Formula, Symmetry, Functional, Remark, Result
cubic ScPdCu4, F-43m, r2SCAN, -, interband ε2 (3 eV) 10; interband ε2 (5 eV) 6.7
LaCo3Ga2, P6/mmm, r2SCAN, -, width of hyperbolic range 0.00 eV; mean interband ε2 from 800 to 2500 nm 40
monoclinic Co(HSeO3)2·2H2O, P2_1/c, r2SCAN+U+rVV10 shifted to the HSE06 gap, -, refractive index at long wavelengths 1.76; electronic permittivity 3.10; refractive index at 589 nm 1.79; birefringence at long wavelengths 0.110; birefringence at 589 nm 0.119; Abbe number 39
orthorhombic RbLuCuTe3, Cmcm, r2SCAN+rVV10, -, states at the Fermi level 0.48 per eV per atom
orthorhombic Pt2ZrGe, Cmcm, r2SCAN, "metallic, and in good metals electrons carry most of the heat", bulk over shear modulus 3.00; longitudinal sound speed 4.54 km/s; transverse sound speed 2.18 km/s; mean sound speed 2.45 km/s; Debye temperature 285 K; minimum lattice thermal conductivity 0.75 W/(m K)
monoclinic K3AgMg2F9, C2/m, r2SCAN, -, electron density of states mass 10 m_e; effective density of conduction states at 300 K 8.1e+20 per cm³; distance to the next conduction band of its spin 4.59 eV; hole mass 7.5 m_e; hole density of states mass 10 m_e; effective density of valence states at 300 K 8.1e+20 per cm³
monoclinic La8CoIrPd2, P2/m, r2SCAN, -, resistivity times mean free path along worst axis 34.4 ×10⁻¹⁶ Ω m²
monoclinic HoMo2SbO9, C2/c, r2SCAN, -, energy of formation -2.40 eV/atom